a-SiO2/a-InGaZnO4 stack, In atom (bonded to 5 O at 2.09 to 2.17 Å and 1 F at 2.21 Å; bonded to the added F; 4.4 Å into the amorphous InGaZnO4 from the interface) at an O vacancy with added H and F (charge +2; 2.9 Å into the amorphous InGaZnO4 from the interface) in a stack | r²SCAN ΔSCF on HSE06 geometries (remark: atoms' shifts narrowly missed their lab check; one small model of the interface; includes a wider rearrangement of the stack) | ΔE_B(In 3d) relative to the same atom in the defect-free system: 0.55 eV
non-crystalline In-Zn oxide of metal composition In:Zn = 1:1, In atom (with a share of the trapped electrons; neighbours O at 2.13, 2.14, 2.15 and 2.45 Å; nearest metal Zn at 2.76 Å; 1.9 Å from the defect) at an O vacancy (charge 0; the missing O was bonded to 1 In and 2 Zn; nearest metals Zn at 1.4 Å, Zn at 1.7 Å, In at 1.9 Å, Zn at 3.4 Å and Zn at 3.5 Å) | LAK ΔSCF on r²SCAN geometries (remark: not checked against measurements; a learned potential made the glass) | core-electron binding energy shift ΔCEBE of In 3d from the In mean in the defect-free film: 0.08 eV
a-In–Ga–Zn–O with cation ratio In:Ga:Zn = 4:1:1, In atom (with a share of the trapped electrons; neighbours O at 2.05, 2.09, 2.41 and 2.50 Å; nearest metal In at 2.86 Å; 4.44 Å from the defect) at interstitial H (charge -1; as a hydroxyl; nearest metals Zn at 2.4 Å, In at 2.6 Å, In at 2.7 Å, In at 3.0 Å and In at 3.3 Å) | LAK ΔSCF on r²SCAN geometries (remark: not checked against measurements; a learned potential made the glass; metals trap two of the electrons, and in HSE06 such forms are almost never as stable as charge +1; includes a lasting rearrangement of the glass; without the cell's charged background, about 0.2 eV higher per unit of positive charge) | core-electron binding energy shift ΔCEBE of In 3d from the In mean in the defect-free film: -0.55 eV
amorphous In-Ga oxide (In:Ga = 1:5), In atom (neighbours O at 2.08, 2.12, 2.13, 2.17, 2.23 and 2.35 Å; nearest metal Ga at 2.90 Å; 2.51 Å from the defect) at interstitial H (charge +1; as a hydroxyl; nearest metals Ga at 2.4 Å, Ga at 2.5 Å, In at 2.5 Å, Ga at 2.7 Å and Ga at 3.3 Å) | LAK ΔSCF on r²SCAN geometries (remark: not checked against measurements; a learned potential made the glass; without the cell's charged background, about 0.2 eV higher per unit of positive charge) | core-electron binding energy shift ΔCEBE of In 3d from the In mean in the defect-free film: 0.02 eV
a-HfO2/a-InGaZnO4 stack, In atom (bonded to 4 O at 2.03 to 2.12 Å; 4.8 Å from the defect's centre; 5.6 Å into the amorphous InGaZnO4 from the other interface) at an O vacancy with added 2 H (charge +4; 5.5 Å into the amorphous InGaZnO4 from the interface) in a stack | HSE06 ΔSCF (remark: atoms' shifts narrowly missed their lab check; one small model of the interface; includes a wider rearrangement of the stack; atoms move off their sites; the passivant doesn't stay bonded at the defect) | ΔE_B(In 3d) relative to the same atom in the defect-free system: 0.96 eV
a-In–Ga–Zn–O with cation ratio In:Ga:Zn = 4:2:3, metal with a share of the trapped electrons at interstitial H (charge -1; with two electrons trapped on metals) | r²SCAN ΔSCF (remark: not checked against measurements; a learned potential made the glass; without the cell's charged background, about 0.2 eV higher per unit of positive charge; most sites may ionize in a larger cell; some sites include a lasting rearrangement of the glass; most sites are probably less stable than at charge +1) | avg. ΔBE(In 3d) (30 In sites, vs. mean In BE of the defect-free film): -0.46 eV | In 3d XPS binding-energy shift from the element's average in the defect-free film (lowest of 30 sites occupied by In): -0.98 eV | maximum ΔE_B(In 3d) over 30 In-occupied sites, referenced to the mean for In in the defect-free film: 0.09 eV | mean In 3d binding energy of the 9 sites bound to 3 O minus that of all In atoms in the defect-free film: -0.45 eV | mean In 3d binding energy of the 16 sites bound to 4 O minus that of all In atoms in the defect-free film: -0.47 eV
a-In–Ga–Zn–O with cation ratio In:Ga:Zn = 2:1:3, In atom (with a share of the trapped electrons; neighbours O at 2.07 and 2.07 Å; nearest metal Zn at 2.67 Å; 3.11 Å from the defect) at interstitial H (charge -1; as a hydroxyl; nearest metals Ga at 2.3 Å, In at 2.7 Å, Zn at 2.7 Å, In at 2.9 Å and In at 3.0 Å) | LAK ΔSCF on r²SCAN geometries (remark: not checked against measurements; a learned potential made the glass; the structure isn't a minimum in HSE06; it may ionize in a larger cell; metals trap two of the electrons, and in HSE06 such forms are almost never as stable as charge +1; without the cell's charged background, about 0.2 eV higher per unit of positive charge) | core-electron binding energy shift ΔCEBE of In 3d from the In mean in the defect-free film: -0.63 eV
non-crystalline In-Zn oxide of metal composition In:Zn = 2:1, In atom (with a share of the trapped electrons; neighbours O at 2.05, 2.12 and 2.35 Å; nearest metal In at 2.77 Å; 2.67 Å from the defect) at interstitial H (charge -1; as a hydroxyl; nearest metals Zn at 2.4 Å, Zn at 2.5 Å, In at 2.7 Å, In at 2.8 Å and In at 3.0 Å) | r²SCAN ΔSCF (remark: not checked against measurements; a learned potential made the glass; metals trap two of the electrons, and in HSE06 such forms are almost never as stable as charge +1; includes a lasting rearrangement of the glass; without the cell's charged background, about 0.2 eV higher per unit of positive charge) | core-electron binding energy shift ΔCEBE of In 3d from the In mean in the defect-free film: 0.00 eV